Computed values

RPBE on r2SCAN geometries run on F/Si(100)-(2×1) (two F per dimer, one on each atom), one impact of a neutral 5 eV Cl atom, incident along the normal, on a line that passes 1.31 Å from Si 2.5 Å below the top and 0.63 Å from Si 3.9 Å below the top, slab at 0 K, at the moment of the greatest force on the projectile (remark: not checked against measurements; one trajectory, not a mean) finished: PE vs. resting slab + distant projectile = 2.69 eV
r2SCAN+rVV10 on r2SCAN geometries run on clean Pt(111) surface, one impact of a neutral 4 eV Xe atom, 45° off-normal incidence, aimed along a line 0.94 Å from one top-layer Pt atom and 1.90 Å from another, substrate temperature 0 K, at the instant of maximum force on the projectile (remark: not checked against measurements; one trajectory, not a mean) finished: PE vs. resting slab + distant projectile = 0.84 eV
PBEsol on r2SCAN geometries run on clean W(110) surface, one impact of a neutral 5 eV H atom, arriving at 90° to the surface plane, directed at a point 0.1 Å from the highest tungsten atom, line of approach 0.10 Å from top W and 1.48 Å from W 2.1 Å down from the top, target at 0 K, as the force on the impinging particle reaches its maximum (remark: not checked against measurements; one trajectory, not a mean; leaves out the loss to the electrons, which may be larger) finished: PE vs. resting slab + distant projectile = 4.95 eV